Calculated properties

MnFe8Pd3 (space group Pmmm) / r2SCAN / formation energy from the elements -0.03 eV per atom
WZnN$_{2}$ (space group P6$_{3}$/mmc, no. 194) / r²SCAN+SOC / formation energy from the elements -0.39 eV per atom
Ta3W13 (space group Amm2) / PET-OMAD-S (machine-learned potential) / formation energy from the elements -0.04 eV per atom
Ni$_{2}$Co$_{3}$Rh (space group Amm2, no. 38) / LDA (remark: doubtful: it includes the strain energy of another functional's geometry) / formation energy from the elements 0.07 eV per atom